We ran r2SCAN+rVV10 on Sr₂IrSi in R3m, #160 and found that its permittivity at 633 nm (ε1) is -0.26 and its permittivity at 633 nm (ε2) is 9.1.

When C₈H₆Br₂O₂ in P2₁/c, #14 is calculated with r2SCAN+rVV10, the distance to the next valence band is 0.00 eV.